Computed values

orthorhombic Ba$_2$AlGe [Amm2] by r²SCAN => Ba 5p PDOS per atom integrated over occupied states 6.0, occupied Ba 5p band center relative to the Fermi level -14.09 eV, Al 3p PDOS per atom integrated over occupied states 2.6, occupied Al 3p band center relative to the Fermi level -1.90 eV, Ge 4s PDOS per atom integrated over occupied states 1.5, occupied Ge 4s band center relative to the Fermi level -7.96 eV